DFT results

We ran r2SCAN with HSE06 band edges on crystalline NbTaN2 deposited on amorphous ZrO2, with 2 O/nm² at the interface (remark: a learned potential made the glass; doubtful) and found that its φBp is 3.80 eV.